Crystal  Case  Method  Y 4d share of the extra electron's orbital in the relaxed anion [%]  Y 5s share of the extra electron's orbital in the relaxed anion [%]  C 2p share of the extra electron's orbital in the relaxed anion [%]  Share of the extra electron's orbital in the relaxed anion that lies outside the free atoms' occupied shells [%]  Root-mean-square radius of the extra electron's orbital in the relaxed anion [Å]
gaseous YCp2(SH)  name: bis(cyclopentadienyl)(sulfanyl)yttrium  ωB97M-V//ωB97X-D3(BJ)  47  24  11  17  2.5